Y11Ga20CrO48 (C2) by a learned potential, harmonic, on a structure that the potential relaxed and DFT didn't → lowest Γ-point optical phonon frequency from a machine-learned potential (negative if imaginary) 16 cm-1, highest Γ-point phonon frequency without LO-TO splitting (machine-learning potential) 815 cm-1, lowest phonon frequency at cell-doubling wavevectors from a machine-learning potential (negative if imaginary) 25 cm-1, largest imaginary phonon frequency from a machine-learning potential (given as negative, 0 if none) 0 cm-1, highest phonon frequency from a machine-learned interatomic potential 819 cm-1, MLIP-predicted mean phonon wavenumber 378 cm-1
monoclinic MnAs2O4 (P2_1/c, no. 14) by r²SCAN+U → highest magnetic moment on any atom 4.07 Bohr magnetons, J_s 0.00 T, energy of the lowest non-ferromagnetic order relative to the ferromagnetic state -50 meV per magnetic atom
rhombohedral Pb3CuRu4O14 (R-3m, no. 166) by r²SCAN → G 94 GPa, E-modulus 235 GPa
Ga2GeTe (I-42d), face: (0 0 1) by r²SCAN+rVV10 → area fraction of {001} facets in the Wulff shape 0.0 %
triclinic Ba4Fe4(PO4)(SO4)7 (P1, no. 1) by r²SCAN+U → theoretical density 3.92 g/cm^3, energy relative to competing phases 24 meV per atom
Al31Bi2Sb15As16 (P1) by HSEsol → net magnetic moment μ 0.00 μ_B/atom
tetragonal ZnGa2GeAs4 (I-4, no. 82) by r²SCAN → ΔE_f -0.33 eV atom⁻¹
triclinic Ba11As4Se5 (P1, no. 1) by r²SCAN → volume per atom 36.3 Å³ per atom
monoclinic NaAgGa2O4 (Pc, no. 7), (010) surface plane, slab: large by the study of adsorption in HSE06+D4 (starting from r²SCAN's structures) → HSE06-D4 adsorption energy of H2O -0.97 eV
triclinic Ag4Co3ReTe16 (P-1, no. 2), (120) surface plane by r²SCAN+rVV10 → surface energy per unit area 0.59 J/m2
cubic Na4InO (F-43m, no. 216) by r²SCAN → highest magnetic moment on any atom 0.12 Bohr magnetons, J_s 0.04 T, modulus of the electron spin polarization P(E_F) 85 %, energy of the lowest non-ferromagnetic order relative to the ferromagnetic state 12 meV per magnetic atom
trigonal MgAl2Ge4As2Te2 (P-3m1, no. 164) by r²SCAN+rVV10 → theoretical density 4.71 g/cm^3, energy relative to competing phases 53 meV per atom, cohesive energy (E_coh) 3.71 eV atom⁻¹, total density of states (TDOS) at E_F 0.09 per eV per atom
PdV2F12 (P-1) by r²SCAN+U+rVV10 → volume per atom 12.4 Å³ per atom
triclinic N2S4O2 (P-1, no. 2) by evGW0 → calculated VBM–CBM gap 4.40 eV
Ti2SiN (P63/mmc), (10-10) surface by the study of adsorption in HSE06 (starting from r²SCAN's structures) → adsorption energy E_ads of H at the HSE06 level -0.19 eV, E_ads of OH (HSE06) -1.12 eV, HSE06-calculated ΔE_H* − ΔE_OH* 0.93 eV
tetragonal RbB5C (P4/m, no. 83) by r²SCAN+rVV10 → theoretical density 3.47 g/cm^3, energy relative to competing phases 7 meV per atom, cohesive energy (E_coh) 5.84 eV atom⁻¹
Cd2Ti4N3 (P-3m1) by r²SCAN → ΔE_f -1.36 eV atom⁻¹
triclinic Bi12MoSb11Te36 (P1, no. 1) by r²SCAN+rVV10 → bulk modulus 34 GPa
monoclinic Li2H3IO6 (Cm, no. 8) by r²SCAN+D4 → bulk modulus 54 GPa
rutile titanium dioxide (P4_2/mnm, no. 136) by r²SCAN → ΔE_f -3.31 eV atom⁻¹ [measured: formation enthalpy = -3.151 eV/atom (rutile, 298 K)]
monoclinic KY4Th3As6Te2 (P2/m, no. 10) by r²SCAN → ΔE_f -1.69 eV atom⁻¹
tetragonal Ta6AlBi (I4/mmm, no. 139) by r²SCAN → highest magnetic moment on any atom 0.23 Bohr magnetons, J_s 0.00 T, modulus of the electron spin polarization P(E_F) 0.00 %, energy of the lowest non-ferromagnetic order relative to the ferromagnetic state -12 meV per magnetic atom
triclinic Gd7Ti5O20 (P1, no. 1) by r²SCAN → volume per atom 13.6 Å³ per atom
orthorhombic Sr2(AsO4)Cl (Pbcm, no. 57) by r²SCAN → theoretical density 4.11 g/cm^3, energy relative to competing phases -14 meV per atom, cohesive energy (E_coh) 5.01 eV atom⁻¹